1. free-standing ZrO2 slab (parent phase: monoclinic P21/c, orientation: (-111), cation layers: 6), Mg-doped in the top cation layer, 1 Mg on Zr sites and 1 oxygen vacancy per 44 Å², unpassivated: r2SCAN+rVV10 (remark: this method missed its lab check) magnesium segregation energy relative to the mid-slab position, negative values favorable -1.708 eV per Mg